Computed values

Cu$_{3}$Ag (Pmmm)
functional: r2SCAN
absorptive part of the interband relative permittivity at 3 eV: 5.9
absorptive part of the interband relative permittivity at 5 eV: 5.0

Sr$_{2}$IrPd$_{3}$Ga$_{4}$ (P$\bar{4}$m2)
functional: r2SCAN
abs. cross section per particle volume (small sphere in water, 400–700 nm): 28 μm²/μm³
abs. cross section per particle volume (small sphere in water, 700–1350 nm): 4.4 μm²/μm³